Calculated properties

compound & space group & system & theory & remark & γ$_{surf}$ [J m⁻²] \\
\hline
cubic WMo & No. 227 & (111)-oriented surface, slab thickness = 3.6 Å & r2SCAN+SOC & - & 3.71 \\
monoclinic iron(II) tantalate & No. 12 & (010)-oriented surface, slab thickness = 3.8 Å & r2SCAN+rVV10 & doubtful: it includes the strain energy of another functional's geometry & 1.06 \\
orthorhombic BaSrCdAs$_2$ & No. 36 & (100)-oriented surface, slab thickness = 9.0 Å & PBEsol+D3(BJ) & doubtful: it includes the strain energy of another functional's geometry & 1.18 \\
orthorhombic Cs$_2$AgVS$_4$ & No. 70 & (010)-oriented surface, slab thickness = 7.0 Å & r²SCAN & - & 0.21 \\
orthorhombic MgCdTe$_2$ & No. 31 & (100)-oriented surface, slab thickness = 11.4 Å & vdW-DF-cx & doubtful: it includes the strain energy of another functional's geometry & 0.37 \\
orthorhombic Sc$_3$CP & No. 63 & (110)-oriented surface, slab thickness = 13.3 Å & PET-OMAD-S (machine-learned potential) & - & 1.73 \\
TaNbSn & I4mm & (100) surface, 3.5 Å film & HISS+SOC & doubtful: it includes the strain energy of another functional's geometry & 2.28 \\
hexagonal UPdSn & No. 194 & (10$\bar{1}$0)-oriented surface, slab thickness = 8.5 Å & PBEsol+D3(BJ) & doubtful: it includes the strain energy of another functional's geometry & 2.14 \\
tetragonal RhPd$_5$ & No. 123 & (110)-oriented surface, slab thickness = 3.9 Å & GGA-PBEsol & - & 2.04 \\
orthorhombic CaMgNi$_2$In$_4$ & No. 38 & (010)-oriented surface, slab thickness = 8.4 Å & N12 & doubtful: it includes the strain energy of another functional's geometry & 1.07 \\
orthorhombic Pt$_2$SnBi & No. 59 & (100)-oriented surface, slab thickness = 8.4 Å & WC & doubtful: it includes the strain energy of another functional's geometry & 1.10 \\
tetragonal PdZn$_3$ & No. 139 & (100)-oriented surface, slab thickness = 9.4 Å & HSE & doubtful: it includes the strain energy of another functional's geometry & 1.14 \\
La2Pd2O5 & P42/m & (101) surface, 8.5 Å film & HSE & - & 1.33 \\
trigonal Ag$_4$CuIn & No. 156 & (11$\bar{2}$0)-oriented surface, slab thickness = 5.9 Å & HSE12 & doubtful: it includes the strain energy of another functional's geometry & 0.77 \\
tetragonal VMo$_4$GeSi$_2$ & No. 140 & (101)-oriented surface, slab thickness = 4.3 Å & PET-OMat-S (machine-learned potential) & - & 1.96 \\
HfRuNiSi2 & I-4m2 & (100) surface, 7.6 Å film & MACE-MPA-0 (machine-learned potential) & - & 2.06 \\
orthorhombic Pb$_4$Se$_3$Te & No. 44 & (100)-oriented surface, slab thickness = 12.4 Å & DFT-LDA & doubtful: it includes the strain energy of another functional's geometry & 0.22 \\
tetragonal Y$_2$PdGa & No. 123 & (110)-oriented surface, slab thickness = 12.4 Å & PET-OMat-S (machine-learned potential) & - & 0.94 \\
Y4RuNi3 & P4/mmm & (110) surface, 9.5 Å film & r²SCAN & - & 1.34 \\
trigonal Hg$_2$Zn$_2$S$_3$Te & No. 156 & (11$\bar{2}$0)-oriented surface, slab thickness = 8.1 Å & MACE-MPA-0 (machine-learned potential) & - & 0.06 \\
(110)-oriented Al4IrNiRu4 surface & P4mm, No. 99 & 6.2 Å thin film & GGA-PBEsol & - & 2.48 \\
orthorhombic Sc$_2$ZrN$_3$ & No. 71 & (001)-oriented surface, slab thickness = 19.1 Å & r²SCAN & - & 2.76 \\
monoclinic Ba$_2$HgO$_2$Br$_2$ & No. 12 & (010)-oriented surface, slab thickness = 10.6 Å & HSE & - & 0.42 \\
tetragonal W$_2$Co & No. 140 & (101)-oriented surface, slab thickness = 5.5 Å & EAM (force field) & - & 2.68 \\
NaCl-type americium phosphide & - & (110)-oriented surface, slab thickness = 10.0 Å & r²SCAN & - & 1.31 \\
monoclinic Y$_3$RhNi & No. 11 & (010)-oriented surface, slab thickness = 11.8 Å & HSE & doubtful: it includes the strain energy of another functional's geometry & 1.15 \\
tetragonal AuCu$_2$SiS$_4$ & No. 121 & (100)-oriented surface, slab thickness = 8.0 Å & MACE-MPA-0 (machine-learned potential) & - & 0.39 \\
tetragonal Nb$_2$MoGa$_2$ & No. 127 & (100)-oriented surface, slab thickness = 6.7 Å & SevenNet-0 (machine-learned potential) & - & 2.24 \\
rhombohedral CdZn$_4$S$_2$Se$_3$ & No. 160 & (11$\bar{2}$0)-oriented surface, slab thickness = 4.0 Å & mBEEF & doubtful: it includes the strain energy of another functional's geometry & 0.27 \\
trigonal InAl$_3$As$_3$Sb & No. 156 & (11$\bar{2}$0)-oriented surface, slab thickness = 6.2 Å & r²SCAN & - & 0.64 \\
orthorhombic TiW$_3$ & No. 71 & (010)-oriented surface, slab thickness = 6.6 Å & r2SCAN+SOC & - & 3.23 \\
Li2TeF6 & P-31m & (10-11) surface, 9.6 Å film & GGA-PBEsol & - & 0.28 \\